With DFT-LDA, we obtain for Ag8Zn2Ga (110) (C2/m) (slab thickness = 7.8 Å) a work function of 4.59 eV.